DFT results

At the DFT (r2SCAN) level, intermetallic Y₄Mg₃Pt (#123) shows a nearest neighbours (Y–Pt) of 3.05 Å and a nearest neighbours (Y–Mg) of 3.25 Å.
At the DFT (r2SCAN) level, Li2ZnSiO4 (P21/c) shows a nearest neighbours (Si–O) of 1.63 Å, a nearest neighbours (Li–O) of 1.93 Å and a nearest neighbours (Zn–O) of 1.94 Å.
At the r2SCAN+U level, LiMnScCl6 (P-31c) shows a nearest neighbours (Sc–Cl) of 2.49 Å, a nearest neighbours (Li–Cl) of 2.54 Å and a nearest neighbours (Mn–Cl) of 2.57 Å.
According to DFT (r2SCAN), intermetallic Mg₃Al₁₁ (#71) has a nearest neighbours (Al–Al) of 2.65 Å and a nearest neighbours (Mg–Al) of 2.90 Å.
According to DFT (r2SCAN), Y5Sc4 (P63/mcm) has a nearest neighbours (Y–Sc) of 3.15 Å and a nearest neighbours (Y–Y) of 3.39 Å.
According to DFT (r2SCAN), the yttrium magnesium platinum germanide Y₂MgPt₃Ge₄ (#115) has a nearest neighbours (Pt–Ge) of 2.44 Å, a nearest neighbours (Mg–Ge) of 2.62 Å and a nearest neighbours (Y–Ge) of 3.11 Å.
At the DFT (r2SCAN) level, intermetallic La₃Mg (#139) shows a nearest neighbours (La–La) of 3.58 Å and a nearest neighbours (La–Mg) of 3.58 Å.
At the DFT (r2SCAN) level, Ba4Pd3Ga (Pmm2) shows a nearest neighbours (Pd–Ga) of 2.59 Å, a nearest neighbours (Pd–Pd) of 2.89 Å, a nearest neighbours (Ba–Pd) of 3.22 Å and a nearest neighbours (Ba–Ga) of 3.32 Å.
According to r2SCAN+rVV10, the rubidium thallium bromide RbTl₂Br₄ (#10) has a nearest neighbours (Tl–Br) of 2.99 Å and a nearest neighbours (Rb–Br) of 3.39 Å.
According to DFT (r2SCAN), intermetallic Sr₂PdAl₃ (#166) has a nearest neighbours (Al–Al) of 2.85 Å, a nearest neighbours (Pd–Al) of 2.89 Å and a nearest neighbours (Sr–Pd) of 3.35 Å.
At the r2SCAN+rVV10 level, C₁₅H₁₈ClNO (#4) shows a nearest neighbours (C–H) of 1.08 Å, a nearest neighbours (C–O) of 1.23 Å, a nearest neighbours (C–C) of 1.34 Å, a nearest neighbours (C–N) of 1.36 Å and a nearest neighbours (C–Cl) of 1.79 Å.
At the DFT (r2SCAN) level, the palladium gold antimonide Pd₆AuSb (#187) shows a nearest neighbours (Pd–Pd) of 2.81 Å, a nearest neighbours (Pd–Au) of 2.82 Å and a nearest neighbours (Pd–Sb) of 2.82 Å.